Simulation summary

With r2SCAN+rVV10, we obtain for LaIrSb (I41md, #109) a quadrupole coupling size (Sb) of 29.4 MHz and a highest NQR line (Sb) of 7.88 MHz.